DFT results

## C5H12Cl2N4OZn [No. 2], at 6 gigapascals
r2SCAN+D3(BJ) results
longest distance from Zn to its first shell of neighbours: 2.245 Å
change in volume: -19.81 %

## Pb3HgSe2Te2 [No. 38]
r²SCAN results
electron effective mass: 0.20 electron masses

## ScY2AlGaN5 [Cm]
GGA-PBEsol results
bulk modulus: 138 GPa

## BeCdSe2 [No. 122]
GGA-PBEsol results
static dielectric constant: 10.0

## GaAlBi2 [Aem2]
GGA-PBEsol results
energy relative to the I-42d order: -0.492 meV/atom

## MgO [P3m1]
HSE06+BSE results
median energy of the optical transitions: 8.100 eV

## MgIn2GeN4 [No. 25]
BLYP results
density of states within about 0.2 eV of the Fermi level: 0.052 states/eV per atom

## parascandolaite (potassium trifluoromagnesate)
PBEsol+SOC results
calculated smallest direct gap: 7.393 eV